Computed values

* NiAl [Pm-3m], Ir randomly substituted for Ni, 2.8 per 100 lattice sites, or 6% of the Ni sites: DFT (PBEsol) minimum interatomic distance r_min for Ir-Ir pairs 2.91 angstrom, d_min(Ir–Ni) 2.81 angstrom, d_min(Ir–Al) 2.50 angstrom, minimum interatomic distance r_min for Ni-Ni pairs 2.81 angstrom, d_min(Ni–Al) 2.43 angstrom, minimum interatomic distance r_min for Al-Al pairs 2.78 angstrom